{"compound": "amorphous multicomponent oxide with In, Ga and Zn cations in a mole ratio of 3:1:1", "system": "O atom (bonded to 4 In at 2.10 to 2.37 Å), pristine, quenched model 3", "method": "r²SCAN", "remark": "such values missed their lab check; a learned potential made the glass", "electric quadrupole coupling constant C_Q of the O-17 nucleus [MHz]": 1.91, "EFG asymmetry parameter η": 0.83}